Crystal  Symmetry  Case  Functional  Remark  Result
Sc4RhCo2Cd  R-3m  -  r2SCAN+rVV10  doubtful: it includes the strain energy of another functional's geometry  formation energy -0.46 eV/atom
B5N3As2  Cm  -2% biaxial strain in the (001) plane  GFN1-xTB (tight binding)  -  volume 8.4 Å³/atom
C10H7I2NO3S  P-1  -  SevenNet-0+D3(BJ) (machine-learned potential)  doubtful: it relaxed to a cell whose proportions differ from the given one's by over 8%  bulk modulus 13 GPa
Zr8Ni  I4/mmm  -  EAM (force field)  doubtful: it relaxed to a cell whose proportions differ from the given one's by over 8%; without LO-TO splitting  highest zone-center phonon 205 cm-1
BaAg2MnS4  I222  -  DFT (PBEsol)  -  formation energy -0.73 eV/atom
HfTi2Te6  P-31c  -  HSE06+D3(BJ)  -  calculated band gap 0.00 eV
Ir7Cd  Fm-3m  -  SevenNet-0 (machine-learned potential)  -  volume 15.1 Å³/atom
Mn5Au  P-62m  -  vdW-DF-cx  -  density of states within about 0.2 eV of the Fermi level 1.288 states/eV per atom; spin polarisation near the Fermi level -65.86 %; largest spin moment on one atom 3.623 μB
In5Ga2PSb6  R3m  -1% biaxial strain in the (0001) plane  hybrid DFT (HSE06)  -  calculated band gap 0.00 eV
ordered AgIn0.5Ga0.5Te2  I-42m  -  DFT (r2SCAN)  -  lowest optical phonon at the zone centre (negative if imaginary) 31.44 cm⁻¹
Na2CdSiS4  I-42m  -  DFT (r2SCAN)  -  lowest optical phonon at the zone centre (negative if imaginary) 62.58 cm⁻¹
Sr2HfTiO6  I4/m  +1.5% shear strain between [001] and [110]  MACE-MPA-0 (machine-learned potential)  -  energy relative to the unstrained cell 0.326 meV/atom; shear stress 1.142 GPa